Calculated properties

GW (G0W0 from PBE) gives AlAsGaSb [P3m1, No. 156] (biaxially strained by -1.6% in the (0001) plane) a calculated minimum direct energy gap of 0.903 eV.